Calculated properties

We ran SCAN+rVV10 on Sn2Pt2S4Te3Se (Cm) (remark: doubtful: it includes the strain energy of another functional's geometry) and found that its enthalpy of formation is -0.44 eV atom⁻¹.
We ran PBEsol on AgIn2AsTe2 (I-4m2) and found that its enthalpy of formation is -0.20 eV atom⁻¹.
When RbKBr2 (Fm-3m) is calculated with PET-MAD-S 1.6 (machine-learned potential), the enthalpy of formation is -2.05 eV atom⁻¹.
We ran r²SCAN on InGa5ScSb7 (R3m) and found that its enthalpy of formation is -0.26 eV atom⁻¹.
We ran SevenNet-l3i5+D3(BJ) (machine-learned potential) on SrZnC2O6 (R-3) and found that its enthalpy of formation is -1.89 eV atom⁻¹.
We ran MACE-MPA-0 (machine-learned potential) on Sr2AgO4 (I4/mmm) and found that its enthalpy of formation is -1.72 eV atom⁻¹.
We ran MS1 on Sr2TeI2 (P-3m1) (remark: doubtful: it includes the strain energy of another functional's geometry) and found that its enthalpy of formation is -1.90 eV atom⁻¹.
We ran r²SCAN on NbCu2 (I4/mmm) and found that its enthalpy of formation is 0.07 eV atom⁻¹.
We ran AM05 on Ti3Pt2PdIn2Al (Amm2) (remark: doubtful: it includes the strain energy of another functional's geometry) and found that its enthalpy of formation is -0.66 eV atom⁻¹.
We ran rev-vdW-DF2 on Hf3SeS (Cmcm) (remark: doubtful: it includes the strain energy of another functional's geometry) and found that its enthalpy of formation is -1.11 eV atom⁻¹.
When IrPdHf2 (Fm-3m) is calculated with r²SCAN, the enthalpy of formation is -0.84 eV atom⁻¹.
When BaCuAs (P-6m2) is calculated with rSCAN, the enthalpy of formation is -0.87 eV atom⁻¹.
We ran RPA@r2SCAN on MgHfIr2 (Fm-3m) and found that its enthalpy of formation is -0.86 eV atom⁻¹.
When LaPdGeP (P4/nmm) is calculated with PBEsol, the enthalpy of formation is -1.00 eV atom⁻¹.
When KNa2Au3P2 (R-3m) is calculated with PET-OMAD-S (machine-learned potential), the enthalpy of formation is -0.42 eV atom⁻¹.
We ran rev-vdW-DF2 on Ga2Sb (P63/mmc) and found that its enthalpy of formation is 0.05 eV atom⁻¹.
We ran PBEsol on Zr4Ti2AgIn (Pm) and found that its enthalpy of formation is -0.13 eV atom⁻¹.
When KNa2Au3BiSb (R3m) is calculated with HSE06, the enthalpy of formation is -0.41 eV atom⁻¹.
When Cd2HgZnS4 (R3m) is calculated with BLYP (remark: doubtful: it includes the strain energy of another functional's geometry), the enthalpy of formation is -0.71 eV atom⁻¹.
We ran WC on GaAl4Sb5 (I-4m2) (remark: doubtful: it includes the strain energy of another functional's geometry) and found that its enthalpy of formation is -0.13 eV atom⁻¹.
We ran PET-MAD-S 1.6 (machine-learned potential) on CaMg2AsP (P3m1) (superlattice, 3/3 stacking) and found that its enthalpy of formation is -1.14 eV atom⁻¹.
When TeSO6 (R-3) is calculated with r²SCAN, the enthalpy of formation is -0.62 eV atom⁻¹.
When TiRh2Ni (P4/mmm) is calculated with PBEsol, the enthalpy of formation is -0.60 eV atom⁻¹.
When Cu2ZnGeS2Se2 (Fmm2) is calculated with r2SCAN+D3(BJ)-ATM, the enthalpy of formation is -0.51 eV atom⁻¹.
When Ag2Hg2P2Se5S3 (P1) is calculated with r2SCAN+SOC (remark: doubtful: it includes the strain energy of another functional's geometry), the enthalpy of formation is -0.23 eV atom⁻¹.
When Ti4ZrMo3C4 (R3m) is calculated with PET-MAD-S 1.6 (machine-learned potential), the enthalpy of formation is -0.56 eV atom⁻¹.
When TiCuGaAl (Pmmm) is calculated with LDA, the enthalpy of formation is -0.44 eV atom⁻¹.
We ran LDA on LaAl2In3Te6 (Cm) and found that its enthalpy of formation is -0.50 eV atom⁻¹.
We ran HSE06 on Ge5Sn3 (R3m) and found that its enthalpy of formation is 0.06 eV atom⁻¹.
We ran r²SCAN on BaBeSbH (P3m1) and found that its enthalpy of formation is -0.75 eV atom⁻¹.
When In3As2S (P-3m1) is calculated with HSE06, the enthalpy of formation is -0.27 eV atom⁻¹.
When Na2LaScSeS3 (Pm) is calculated with r²SCAN, the enthalpy of formation is -2.02 eV atom⁻¹.